Computed values

HSE06 run on monoclinic HfO2 [P21/c], Al on Hf's site next to Ta on Hf's site, charge -1, spin 1/2, about C1 symmetry, nucleus: Hf with 7 O at 2.03 to 2.25 Å, 3.38 Å from the atom with the most spin (remark: hardly checked against measurements for such a metal; the isotropic part lacks core polarization) finished: hafnium-177 hyperfine interaction tensor eigenvalue closest to zero = 22.7 MHz, principal component of A(¹⁷⁷Hf) with the second-largest magnitude = 23.8 MHz, ¹⁷⁷Hf A-tensor eigenvalue of largest magnitude = 24.5 MHz
HSE06 run on ordered Hf0.5Zr0.5O2 [Pc], aluminum-for-zirconium substitution complexed with an yttrium-for-zirconium substitution, polar orthorhombic phase, Hf and Zr in alternate (001) planes, charge -1, spin 1/2, about C1 symmetry, nucleus: Hf with 7 O at 2.03 to 2.30 Å, 2.3 Å from the atom with the most spin (remark: this charge is never the stable one; the isotropic part lacks core polarization) finished: hafnium-177 hyperfine interaction tensor eigenvalue closest to zero = -9.52 MHz, principal component of A(¹⁷⁷Hf) with the second-largest magnitude = -9.60 MHz, ¹⁷⁷Hf A-tensor eigenvalue of largest magnitude = -10.3 MHz